According to PBE, tetragonal MnBaSO₂ (space group P4/mmm) (remark: doubtful: it includes the strain energy of another functional's geometry) has a heat of formation of -1.5 eV/atom.